DFT results

r2SCAN gives K4CePa3O12 (Im-3m) a permittivity at 633 nm (ε1) of 3.1 and a permittivity at 633 nm (ε2) of 0.30. r2SCAN predicts that tetragonal NiMnYSi2 (I-4m2, tetragonal) has a permittivity at 633 nm (ε1) of 5.2 and a permittivity at 633 nm (ε2) of 16.